Computed values

When GaC4N2H4I3 (space group P-1) is calculated with r²SCAN+rVV10, the energy separation ΔE to the next valence band is 0.01 eV.
When C$_{17}$H$_{16}$O (space group P2$_{1}$) is calculated with r²SCAN+rVV10, the energy separation ΔE to the next valence band is 0.00 eV.
We ran r²SCAN+rVV10 on C$_{16}$H$_{11}$F$_{3}$O (space group P$\bar{1}$) and found that its energy separation ΔE to the next valence band is 0.04 eV.
When KLiWO$_{4}$·H$_{2}$O (space group Pbca) is calculated with DFT-r2SCAN, the energy separation ΔE to the next valence band is 0.00 eV.
We ran DFT-r2SCAN on YNbON2 (space group Pmc21) and found that its energy separation ΔE to the next valence band is 0.07 eV.
When TlScIn2Cl6 (space group R-3) is calculated with r²SCAN+rVV10, the energy separation ΔE to the next valence band is 0.02 eV.
We ran DFT-r2SCAN on BaPrSn$_{2}$S$_{6}$ (space group Pmc2$_{1}$) and found that its energy separation ΔE to the next valence band is 0.00 eV.
We ran r²SCAN+rVV10 on Tl2PbGeS4 (space group P21/c) and found that its energy separation ΔE to the next valence band is 0.00 eV.